Computed values

GGA-PBEsol gives Ti2GeSi3 (space group C2) a density of states within about 0.2 eV of the Fermi level of 0.368 states/eV per atom.
DFT-LDA gives TiMoN (space group I-4m2) a density of states within about 0.2 eV of the Fermi level of 0.569 states/eV per atom.
GGA-PBE predicts that a (110)-oriented Ba2CaOsO6 surface (space group Fm-3m, No. 225) (film thickness 9.0 Å) (remark: doubtful) has a density of states within about 0.2 eV of the Fermi level of 0.226 states/eV per atom, a spin polarisation near the Fermi level of 88.70 % and a largest spin moment on one atom of 1.048 μB.
GGA-PBE predicts that In2Bi (space group P63/mmc, No. 194) (remark: doubtful) has a density of states within about 0.2 eV of the Fermi level of 0.434 states/eV per atom.
LDA (VWN) gives Ti2SiGe (space group Pmn21) a density of states within about 0.2 eV of the Fermi level of 0.321 states/eV per atom.
DFT-LDA gives a (110)-oriented Ti2AgZn surface (space group P4/mmm, No. 123) (film thickness 4.0 Å) a density of states within about 0.2 eV of the Fermi level of 1.385 states/eV per atom, a spin polarisation near the Fermi level of -0.29 % and a largest spin moment on one atom of 0.648 μB.
GGA-PBE gives a (11-20)-oriented AgCuAl2 surface (space group P-6m2, No. 187) (film thickness 7.1 Å) (remark: doubtful) a density of states within about 0.2 eV of the Fermi level of 0.318 states/eV per atom.
LDA (VWN) predicts that PtNi2Al3 (space group Cmmm, No. 65) has a density of states within about 0.2 eV of the Fermi level of 0.380 states/eV per atom.
GGA-PBE gives a (100)-oriented WMoSi4 surface (space group Cmmm, No. 65) (film thickness 6.8 Å) a density of states within about 0.2 eV of the Fermi level of 0.670 states/eV per atom.
r²SCAN gives a (100)-oriented TiCd surface (space group P4/nmm, No. 129) (film thickness 5.7 Å) a density of states within about 0.2 eV of the Fermi level of 1.067 states/eV per atom.
RPBE predicts that a (100)-oriented indium monobismuthide surface (space group P4/nmm, No. 129) (film thickness 12.2 Å) (remark: doubtful) has a density of states within about 0.2 eV of the Fermi level of 0.553 states/eV per atom.
GGA-PBE gives a (100)-oriented PdNiGe2 surface (space group Pmn21, No. 31) (film thickness 5.2 Å) a density of states within about 0.2 eV of the Fermi level of 0.434 states/eV per atom.
r2SCAN+rVV10 gives the (110) surface of HfCoSi (space group F-43m) (8.2 Å film) a density of states within about 0.2 eV of the Fermi level of 0.678 states/eV per atom and a largest spin moment on one atom of 0.001 μB.
DFT-LDA predicts that a (110)-oriented B2 YCu surface (film thickness 7.3 Å) has a density of states within about 0.2 eV of the Fermi level of 0.871 states/eV per atom.
GGA-PBE predicts that a (010)-oriented ζ-Fe2N-type CV2 surface (film thickness 5.7 Å) has a density of states within about 0.2 eV of the Fermi level of 1.063 states/eV per atom.
r²SCAN gives an isolated sheet of ZrTiSe2Te2 (space group Pm, No. 6) (layer count 3) (remark: doubtful) a density of states within about 0.2 eV of the Fermi level of 0.245 states/eV per atom.
GGA-PBEsol gives a (001)-oriented platinum digermanide surface (space group Pnnm, No. 58) (film thickness 11.7 Å) a density of states within about 0.2 eV of the Fermi level of 0.482 states/eV per atom.
r²SCAN gives a (100)-oriented PtNiSi2 surface (space group Pmn21, No. 31) (film thickness 10.5 Å) a density of states within about 0.2 eV of the Fermi level of 0.327 states/eV per atom.
GGA-PBE gives a (110)-oriented MnCuZn2 surface (space group P4/mmm, No. 123) (film thickness 5.8 Å) a density of states within about 0.2 eV of the Fermi level of 0.625 states/eV per atom, a spin polarisation near the Fermi level of -25.72 % and a largest spin moment on one atom of 3.422 μB.
vdW-DF-cx predicts that NbWSe4 (space group Cm, No. 8) has a density of states within about 0.2 eV of the Fermi level of 0.500 states/eV per atom.
revPBE predicts that a (001)-oriented A15 elemental tantalum surface (film thickness 3.3 Å) has a density of states within about 0.2 eV of the Fermi level of 1.868 states/eV per atom.
GGA-PBEsol gives a (010)-oriented W3Ge2Si4 surface (space group C2/m, No. 12) (film thickness 6.9 Å) a density of states within about 0.2 eV of the Fermi level of 0.679 states/eV per atom.
GGA-PBEsol predicts that a (110)-oriented RhCuAl2 surface (space group P4/mmm, No. 123) (film thickness 6.3 Å) has a density of states within about 0.2 eV of the Fermi level of 0.441 states/eV per atom.
GGA-PBEsol predicts that hcp elemental cadmium (remark: doubtful) has a density of states within about 0.2 eV of the Fermi level of 0.261 states/eV per atom and a mean Fermi velocity of 12.87 10⁵ m/s.